Computed values

We ran r2SCAN on HSE06 geometries on a H–Zr defect pair (H(i)–Zr(Si)) in low quartz (silicon(IV) oxide) (charge 0, spin 1/2, about C1 symmetry, nucleus: O with 2 Si at 1.61 to 1.62 Å, 3.47 Å from the atom with the most spin) (remark: this charge is never the stable one; in a test radical the isotropic part was over 25% off the all-electron value) and found that its isotropic hyperfine parameter a for ¹⁷O is -55.9 MHz and its b(¹⁷O) in A∥ = a + 2b is -2.39 MHz.

When the first transition state in the aqueous cleavage of the Si-Si bond of Si(OH)3-SiH3 (a cluster model of silicon) by water (1 further explicit water, in pure water, associative path; at this point: Si-O forms) is calculated with B3LYP-D4/C-PCM, the interatomic distance r(Si-Si) for the bond to the departing group is 2.397 Å, the magnitude of the imaginary vibrational frequency is 98 cm-1, the Si-O distance (forming bond) is 2.194 Å and the angle of the bond being formed to the leaving-group bond is 178 deg.

We ran scalar-relativistic PBE0 on a free pair of neutral aluminum and germanium atoms (lowest state identified, atoms colliding head-on, vs. initial relative kinetic energy) (remark: not checked against measurements) and found that its closest-approach distance at 1000 eV is 0.4674 Å and its closest-approach distance at 3000 eV is 0.3105 Å.

We ran r²SCAN on a Nb atom occupying a Zn lattice site (Nb(Zn)) in IGZO (ZnInGaO4) (space group #160) and found that its Bader charge of the Nb atom in charge state +3 is 2.78 e.

We ran RPBE on rescaled r2SCAN geometries on a freestanding (0001) thin film (t = 1.11 nm) of molybdenum monophosphide (MoP) (space group #187) (7 atomic layers thick, Mo-terminated top and bottom, top side covered with 5.5 ordered O adatoms per nm², current in the [11-20] direction at 300 K) (remark: not checked against measurements) and found that its ballistic conductance per unit width is 7.39 G₀/nm, its Sharvin conductance per unit area is 0.512 ×10¹⁵ S/m², its ballistic conductance per area normalized to the bulk value is 0.847, its conductivity relative to bulk at the same constant relaxation time is 0.373 and its ballistic conductance normalised by that of the bare film for the same transport direction is 0.801.

When the elementary step Al(CH3CH(CH2)CH3)3Br* → Al(CH3CH(CH2)CH3)3* + Br* over the Al–Sc-terminated (111) surface of Al3Sc is calculated with r2SCAN+rVV10//rev-vdW-DF2 (remark: this method puts whole depositions too far uphill), the energy change of the surface reaction, each species adsorbed on its own is -0.38 eV.

We ran r2SCAN on r2SCAN+rVV10 geometries on one N2 molecule in amorphous SiOCN with 11% H (modelled as Si40O40N18C10H14) (remark: not checked against measurements; the glass is a bond-switching model; for the intact gas, which may also react with the glass) and found that its solution energy at the most stable site (relative to the free gas, negative if bound, median of 5 cells) is -0.09 eV.

We ran scalar-relativistic PBE0 on an isolated pair of neutral He and Pd atoms (lowest electronic state found, head-on collision, by centre-of-mass energy) (remark: not checked against measurements) and found that its closest-approach distance at 1 eV is 1.482 Å, its closest-approach distance at 3 eV is 1.291 Å, its closest-approach distance at 10 eV is 1.068 Å, its closest-approach distance at 30 eV is 0.852 Å, its closest-approach distance at 100 eV is 0.621 Å and its closest-approach distance at 300 eV is 0.4405 Å.

We ran optB88-vdW//rev-vdW-DF2 on the reaction Al(iPr-amd)* → Al* + iPr-amd* on Co(0001) (iPr-amd: N,N'-diisopropylacetamidinate) (remark: the same calculation in rev-vdW-DF2 missed its lab check; DFT didn't follow the whole path) and found that its forward barrier Ea,fwd, referenced to the adsorbed reactant is 1.52 eV.

We ran transition-state theory on r2SCAN+rVV10 on the reaction [C2H5O]* + Ru(tmm)(CO)3 → [C2H5O]Ru(tmm)(CO)2* + CO (Ru(tmm)(CO)3 = tricarbonyl(trimethylenemethane)ruthenium) at a full inhibitor layer of ethanol (bound by EtOH → C2H5O* + ½ H2; 5.9 per nm²), less one molecule per cell, on pristine Mo(110) (surface cell area 1.54 nm², p = 10 Pa) (remark: not checked against measurements; a lower path may exist; from a constrained structure, not a true saddle; the reference layer relaxed to a lower form; the top may be a constrained point on the way into the layer; with estimated vibrations) and found that its log10 of the frequency factor for reaction of the adsorbed molecule in s⁻¹ at 250 °C is 13.5 and its log10(k/s⁻¹) from the adsorbed state at 250 °C is 3.9.

When V substituting for Si at the 30° Si-core basal Shockley partial in carborundum (SiC) (space group #186) (4H polytype, Burgers vector 1/3⟨1-100⟩, line along ⟨11-20⟩, glide plane (0001), core structure: glide set, with its core atoms paired along the line, one defect per 12.3 Å of line) is calculated with r²SCAN (remark: not checked against measurements), the charge transition level ε(+1/0) at the dislocation core, relative to the bulk VBM is 0.80 eV, the charge transition level ε(0/-1) at the dislocation core, relative to the bulk VBM is 1.71 eV, the (+1/0) transition level above the bulk valence band maximum for the defect in bulk material is 0.98 eV and the (0/-1) transition level above the bulk valence band maximum for the defect in bulk material is 1.76 eV.

When a Si atom (in CH3Si; bonded to C, and to 2 Ru and Al of the surface) of reacted SiMeCl3 (split into CH3Si (on Al and Ru) and 3 × Cl (on Al and Ru)) on clean RuAl(110) (at a coverage of 1.00/nm²) is calculated with RPBE ΔSCF on r2SCAN+rVV10 geometries (remark: its lab check passed, but had no case like this; other products may be lower), the Si 2p3/2 binding energy (referenced to the Fermi level, calibrated to one measured line) is 99.47 eV.

When one impact of a neutral 25 eV He atom on pristine W(100) (θ = 0° from the surface normal, impact parameter b = 0.81 Å (W, top layer) and 1.67 Å (W, depth 1.5 Å), T_slab = 0 K, depth = 0 at the topmost host atom, negative above) is calculated with r2SCAN molecular dynamics (remark: one trajectory, not a mean), the potential energy change at 12.5 fs is 3.56 eV, the potential energy change at 14.6 fs is 5.34 eV, the potential energy change at 22.4 fs is 11.74 eV, the potential energy change at 27.5 fs is 21.65 eV, the potential energy change at 30.2 fs is 11.78 eV and the potential energy change at 41.2 fs is 2.04 eV.

When layered hexagonal ZnO alloyed with Mg (16.7% of the cation sublattice), flat layers imposed (film constrained in plane to the (0001) net of the wurtzite phase, equibiaxial strain +3%, alloy modeled by one Zn40Mg8O48 SQS) is calculated with LDA (remark: the same calculation in HSE06 missed its lab check), the calculated band-gap energy (counting any defect levels) is 1.53 eV.

We ran LAK on r2SCAN geometries on Si3Ge (P-4m2) doped with tellurium to 7.5×10²⁰ cm⁻³ (2.08% of the silicon sites) (ordered alloy, periodic array of neutral dopants, site beside 2 Si and 2 Ge, at the undoped r2SCAN lattice, site symmetry mm2, no spin-orbit coupling) (remark: not checked against measurements; another form is close in energy, and other methods may prefer it) and found that its scattering potential of the dopant for conduction electrons (product of cell volume and r.m.s. matrix element, wave vector change 0.57 Å⁻¹, 0.21 eV from the band edge) is 28 eV Å³.

We ran detailed balance with unit sticking on optB88-vdW//rev-vdW-DF2 on MoF5 on (110)-oriented tetragonal MoSi2 with a mixed Mo/Si terminating layer (remark: the same calculation in rev-vdW-DF2 missed its lab check on binding energies) and found that its log10 of the desorption rate constant in s⁻¹ at 200 °C is -18.5, its log10 of the desorption rate constant in s⁻¹ at 300 °C is -12.1 and its log10 of the desorption rate constant in s⁻¹ at 400 °C is -7.5.

We ran HSE06 on r2SCAN geometries on an O atom (bonded to 3 Ga; 3.48 Å from the defect) at an O vacancy (charge 0; the missing O was bonded to 3 Ga; nearest metals Ga at 1.4 Å, Ga at 1.5 Å, Ga at 2.1 Å, Ga at 3.2 Å and Ga at 3.3 Å) in amorphous Ga-Zn oxide (Ga:Zn = 5:1) (remark: such values missed their lab check; a learned potential made the glass; the sign means little, as η is near 1) and found that its ¹⁷O C_Q is 4.15 MHz.

We ran r2SCAN ΔSCF on r2SCAN+rVV10 geometries on a C atom (bonded to 3 H and N; one of 4 alike) of intact adsorbed SiMe2(NMe2)2 on fluorinated (-111) face of monoclinic-phase HfO2 carrying 18.3 fluorine atoms per square nanometer (at a coverage of 0.76/nm²) (remark: not checked against measurements; the surface is metastable, as it has a lower form; a bond of the surface opens) and found that its C 1s BE shift referenced to C attached to 3 H and one N in BDMADMS vapor is 1.84 eV, its initial-state contribution to the C 1s core-level shift relative to C bonded to 3 H and N in gas-phase SiMe2(NMe2)2 is 2.81 eV and its relaxation part of the C 1s BE shift with respect to C bonded to 3 H and one N in gas-phase BDMADMS is -0.97 eV.

We ran RPBE at r2SCAN's lattice on interstitial H next to interstitial H in wurtzite GaN (space group P63mc) (charge 0, C3v symmetry) and found that its H–H bond length at the defect is 0.736 Å.

We ran HSE06 on r2SCAN geometries on an extra Na atom in amorphous Si4O5N2 (charge +1, mean over cells) (remark: not checked against measurements; a learned potential made the glass) and found that its barrier to diffuse 10 Å from its lowest-energy site is 0.90 eV.

When SiPh(OMe)3 adsorbed on Si(100)-(2×1), with one H on each dimer atom (molecularly adsorbed at 0.42 per nm²) is calculated with r2SCAN+rVV10, the shortest nonbonded O···H distance between adsorbate O and surface H is 2.55 Å.

When [PO4]3- in aqueous media (singlet tetrahedral complex) is calculated with B3LYP-D4/C-PCM with 12 explicit outer waters, the mean P–O(oxido) bond length is 1.552 Å, the ⟨nHB⟩ donated to outer-shell waters is 0.0 and the mean number of hydrogen bonds donated to the solute by outer-shell water molecules is 11.7.

When WF6 adsorbed on a full inhibitor layer of acetylacetone (enol) (bound by Hacac → C5H7O2* + ½ H2; 3.4 per nm²) on clean TiN(100) (1.78 nm² supercell) is calculated with transition-state theory on rev-vdW-DF2//r2SCAN+rVV10 (remark: not checked against measurements; each molecule is taken to wait as the bound ion; its electronic state is in doubt; the adsorbed precursor is ionized, so this holds only at about one per cell; with estimated vibrations), the Ea(molecular desorption, 400 °C) in the Arrhenius rate law is 0.88 eV, the 250 °C rate constant for desorption as the intact molecule, as log10(k/s⁻¹) is 6.9, the 400 °C rate constant for desorption as the intact molecule, as log10(k/s⁻¹) is 8.9 and the 550 °C rate constant for desorption as the intact molecule, as log10(k/s⁻¹) is 10.0.

We ran r²SCAN on monoclinic (P21/c) Hf0.5Zr0.5O2 with Ce on 12.5% of the cation sites (clamped to the polar phase's (001) plane at -2% biaxial strain, in its own lowest orientation, one quasi-random Hf14Zr14Ce4O64 cell) (remark: not checked against measurements; the monoclinic phase is strongly distorted) and found that its pseudocubic lattice parameter, shortest axis is 5.003 Å, its intermediate pseudocubic lattice parameter is 5.199 Å and its length of the longest pseudocubic cell edge is 5.470 Å.